monoclinic HfO2 (space group P21/c), S on O's site, on the 4e site with 3 Hf + 1 O neighbours at a mean 2.19 Å, with the pure elements as reservoirs
functional: r²SCAN with HSE06 band edges
remark: not checked against measurements
formation energy with Fermi level in mid gap: 5.21 eV
most stable charge with Fermi level in mid gap: 0.00 e

YAG (YAG) (space group Ia-3d, no. 230), Ru interstitial (Ru_i), μi = μi(pure element) for every species
functional: rev-vdW-DF2 with HSE06 band edges
remark: a lower state may be missing; not checked against measurements
formation energy with Fermi level in mid gap: 6.73 eV
most stable charge with Fermi level in mid gap: 2 e

2H-tungsten diselenide (space group P6_3/mmc, no. 194), Pd interstitial (Pd_i), μi = μi(pure element) for every species
functional: DFT-HSE06
remark: a lower state may be missing; a hybrid suits this metal reservoir poorly; not checked against measurements
formation energy with Fermi level in mid gap: 1.31 eV
most stable charge with Fermi level in mid gap: 0.00 e
formation energy with Fermi level at valence band top (charge 0): 1.31 eV

cubic boron nitride, W on the B site (WB), μi = μi(pure element) for every species
functional: rev-vdW-DF2 with HSE06 band edges
remark: not converged with the cell's size; not checked against measurements
formation energy with Fermi level in mid gap: 11.98 eV
most stable charge with Fermi level in mid gap: 1 e

α-silicon nitride, Fe interstitial (Fe_i), μi = μi(pure element) for every species
functional: DFT-HSE06
remark: a lower state may be missing; a hybrid suits this metal reservoir poorly; not checked against measurements
formation energy with Fermi level in mid gap: 2.48 eV
most stable charge with Fermi level in mid gap: 1 e
formation energy with Fermi level at valence band top (charge +2): -2.55 eV
formation energy with Fermi level at valence band top (charge +1): -0.58 eV
formation energy with Fermi level at valence band top (charge -1): 9.30 eV
formation energy with Fermi level at valence band top (charge -3): 19.41 eV

MgAl2O4 spinel (space group Fd-3m), Cu on Mg's site, with the pure elements as reservoirs
functional: rev-vdW-DF2 with HSE06 band edges
remark: not checked against measurements
formation energy with Fermi level in mid gap: 5.28 eV
most stable charge with Fermi level in mid gap: 0.00 e

PZT 50/50 (space group R3m, no. 160), As on the Pb site (AsPb), 3a site, 9-fold coordinated by O, average neighbour distance 2.77 Å, with elemental reservoirs
functional: r²SCAN with HSE06 band edges
remark: not checked against measurements
formation energy with Fermi level in mid gap: 0.57 eV
most stable charge with Fermi level in mid gap: 1 e

ZnInGaO4 (space group R3m), Mn on Ga's site, with the pure elements as reservoirs
functional: rev-vdW-DF2 with HSE06 band edges
remark: not checked against measurements
formation energy with Fermi level in mid gap: 0.38 eV
most stable charge with Fermi level in mid gap: 0.00 e

2H-MoSe2 (space group P63/mmc), interstitial Mg, with the pure elements as reservoirs
functional: DFT-HSE06
remark: a lower state may be missing; not checked against measurements
formation energy with Fermi level in mid gap: 0.49 eV
most stable charge with Fermi level in mid gap: 2 e
formation energy with Fermi level at valence band top (charge +2): -0.92 eV
formation energy with Fermi level at valence band top (charge +1): 0.07 eV
formation energy with Fermi level at valence band top (charge 0): 1.27 eV

gallium antimonide-I, Ge on the Ga site (GeGa), μi = μi(pure element) for every species
functional: r²SCAN+rVV10 with HSE06 band edges
remark: an unsure finite-size correction; not checked against measurements
formation energy with Fermi level in mid gap: 1.00 eV
most stable charge with Fermi level in mid gap: 1 e

zinc-blende GaAs (space group F-43m), P on As's site, with the pure elements as reservoirs
functional: rev-vdW-DF2 with HSE06 band edges
remark: not checked against measurements
formation energy with Fermi level in mid gap: -0.14 eV
most stable charge with Fermi level in mid gap: 0.00 e

rutile tin dioxide (space group P4_2/mnm, no. 136), Al interstitial (Al_i), μi = μi(pure element) for every species
functional: rev-vdW-DF2 with HSE06 band edges
remark: a lower state may be missing; an unsure finite-size correction; not checked against measurements
formation energy with Fermi level in mid gap: -5.01 eV
most stable charge with Fermi level in mid gap: 3 e

In3AlAs4 (space group P-43m), interstitial Cl, an ordered alloy, with the pure elements as reservoirs
functional: rev-vdW-DF2 with HSE06 band edges
remark: a lower state may be missing; not checked against measurements
formation energy with Fermi level in mid gap: 0.43 eV
most stable charge with Fermi level in mid gap: 1 e

3C-gallium phosphide, Mg on the Ga site (MgGa), μi = μi(pure element) for every species
functional: r²SCAN with HSE06 band edges
remark: not checked against measurements
formation energy with Fermi level in mid gap: 0.07 eV
most stable charge with Fermi level in mid gap: -1 e

ScAl7N8 (space group Cm), Hf on Al's site, an ordered alloy, on the 2a site with 4 N neighbours at a mean 1.91 Å, with the pure elements as reservoirs
functional: rev-vdW-DF2 with HSE06 band edges
remark: not checked against measurements
formation energy with Fermi level in mid gap: 0.33 eV
most stable charge with Fermi level in mid gap: 1 e

alpha-quartz silica (space group P3_221, no. 154), Ga on the Si site (GaSi), μi = μi(pure element) for every species
functional: DFT-HSE06
remark: a lower state may be missing; not checked against measurements
formation energy with Fermi level in mid gap: 3.97 eV
most stable charge with Fermi level in mid gap: -1 e
formation energy with Fermi level at valence band top (charge +1): 6.30 eV
formation energy with Fermi level at valence band top (charge 0): 6.48 eV
formation energy with Fermi level at valence band top (charge -1): 7.88 eV

2H-tungsten disulfide, Ge on the S site (GeS), μi = μi(pure element) for every species
functional: DFT-HSE06
remark: not checked against measurements
formation energy with Fermi level in mid gap: 3.30 eV
most stable charge with Fermi level in mid gap: -1 e
formation energy with Fermi level at valence band top (charge 0): 3.90 eV
formation energy with Fermi level at valence band top (charge -1): 4.10 eV
formation energy with Fermi level at valence band top (charge -2): 5.14 eV

B-niobium pentoxide, Ti on the Nb site (TiNb), μi = μi(pure element) for every species
functional: DFT-HSE06
remark: a hybrid suits this metal reservoir poorly; not checked against measurements
formation energy with Fermi level in mid gap: 0.44 eV
most stable charge with Fermi level in mid gap: -1 e
formation energy with Fermi level at valence band top (charge +3): -2.21 eV
formation energy with Fermi level at valence band top (charge +2): -1.24 eV
formation energy with Fermi level at valence band top (charge -1): 2.53 eV

sinoite (disilicon dinitride oxide), Cl on the N site (ClN), μi = μi(pure element) for every species
functional: r²SCAN with HSE06 band edges
remark: not converged with the cell's size; not checked against measurements
formation energy with Fermi level in mid gap: 5.49 eV
most stable charge with Fermi level in mid gap: 0.00 e

4H-SiC (space group P63mc), Sc on C's site, on the 2b site with 4 Si neighbours at a mean 1.88 Å, with the pure elements as reservoirs
functional: DFT-HSE06
remark: a lower state may be missing; a hybrid suits this metal reservoir poorly; not checked against measurements
formation energy with Fermi level in mid gap: 7.35 eV
most stable charge with Fermi level in mid gap: 1 e
formation energy with Fermi level at valence band top (charge +3): 4.32 eV
formation energy with Fermi level at valence band top (charge +2): 4.83 eV
formation energy with Fermi level at valence band top (charge +1): 5.78 eV
formation energy with Fermi level at valence band top (charge 0): 8.53 eV

cubic boron arsenide (space group F-43m, no. 216), Mo on the B site (MoB), μi = μi(pure element) for every species
functional: r²SCAN with HSE06 band edges
remark: not checked against measurements
formation energy with Fermi level in mid gap: 4.46 eV
most stable charge with Fermi level in mid gap: 0.00 e

zinc-blende indium antimonide (space group F-43m, no. 216), Ge on the Sb site (GeSb), μi = μi(pure element) for every species
functional: r²SCAN+rVV10 with HSE06 band edges
remark: an unsure finite-size correction; not checked against measurements
formation energy with Fermi level in mid gap: 0.89 eV
most stable charge with Fermi level in mid gap: -1 e

arsenic triselenide (space group C2/m, no. 12), Zn interstitial (Zn_i), μi = μi(pure element) for every species
functional: DFT-HSE06
remark: a lower state may be missing; not checked against measurements
formation energy with Fermi level in mid gap: -0.18 eV
most stable charge with Fermi level in mid gap: 0.00 e
formation energy with Fermi level at valence band top (charge +2): -1.12 eV
formation energy with Fermi level at valence band top (charge 0): -0.18 eV

α-germanium telluride (space group R3m, no. 160), Cu on the Ge site (CuGe), μi = μi(pure element) for every species
functional: rev-vdW-DF2 with HSE06 band edges
remark: not checked against measurements
formation energy with Fermi level in mid gap: 0.21 eV
most stable charge with Fermi level in mid gap: -1 e